Crystal, Theory, Remark, Result
orthorhombic BaTiO₃(010) on top of ZnSiAs₂(110), r2SCAN+rVV10, -, ideal work of separation 1.35 J/m^2; shortest distance across the interface 1.69 angstrom; interfacial dipole shift -1.68 eV
bilayer Ti5P2Te4, r2SCAN+rVV10, this method failed a lab check: work of separation, W_sep 0.377 J/m^2
P-4m2 InGaP2(112) [zincblende (110)] on Pbam Bi2Al4O9(100), r2SCAN+rVV10, -, ideal work of separation 0.681 J/m^2; shortest distance across the interface 2.10 angstrom; interfacial dipole shift 1.39 eV
ZrNi₃(0001) on top of bcc W(110), r2SCAN+rVV10, -, ideal work of separation 4.80 J/m^2; shortest distance across the interface 2.42 angstrom; junction contact potential -0.295 eV
K(110)/TaC(001), r2SCAN+rVV10, -, ideal work of separation 0.650 J/m^2; work of adhesion W_ad (at most 2γ_metal) 0.265 J/m^2; wetting angle 0 °; vertical distance across the interface 2.95 angstrom
AlB2-type YSi₂(10-11) on top of WC(10-11), r2SCAN+rVV10, -, ideal work of separation 3.41 J/m^2; shortest distance across the interface 2.47 angstrom; junction contact potential -0.0841 eV
Fm-3m BaO(100) on R-3m CaGa2As2(10-14), r2SCAN+rVV10, -, ideal work of separation 0.884 J/m^2; shortest distance across the interface 1.98 angstrom; interfacial dipole shift -2.65 eV
R-3 Y6WO12(11-20) on F-43m AlP(110), r2SCAN+rVV10, -, ideal work of separation 0.768 J/m^2; shortest distance across the interface 1.72 angstrom; interfacial dipole shift -1.28 eV
LaCuOS(001) on top of SrZn₂P₂(10-11), r2SCAN+rVV10, -, ideal work of separation 1.55 J/m^2; shortest distance across the interface 2.27 angstrom; interfacial dipole shift 0.417 eV
KPrS₂(10-14) on top of hexagonal BN(0001), r2SCAN+rVV10, -, ideal work of separation 0.302 J/m^2; shortest distance across the interface 3.45 angstrom; interfacial dipole shift 0.221 eV
Ti(0001) on top of MnPS₃(001), r2SCAN+rVV10, this method failed a lab check: work of separation, ideal work of separation 4.22 J/m^2
"P63/mcm Sc5Ge3(0001) on Im-3m W(110), fit 2", r2SCAN+rVV10, -, ideal work of separation 3.62 J/m^2; shortest distance across the interface 2.48 angstrom; junction contact potential -0.794 eV
ScS(100) on top of FeAl₃Si₂(001), r2SCAN+rVV10, -, ideal work of separation 1.37 J/m^2; shortest distance across the interface 2.79 angstrom; junction contact potential -2.02 eV
MgO(100) on top of LiB₃O₅(100), r2SCAN+rVV10, -, ideal work of separation 0.667 J/m^2; shortest distance across the interface 1.47 angstrom; interfacial dipole shift -0.852 eV
cubic ZrO₂(110) on top of ZnTe(110), r2SCAN+rVV10, -, ideal work of separation 0.758 J/m^2; shortest distance across the interface 1.86 angstrom; interfacial dipole shift -1.72 eV
Im-3m Cr(111) on R-3m YOF(0001), r2SCAN+rVV10, this method failed a lab check: work of separation, ideal work of separation 0.603 J/m^2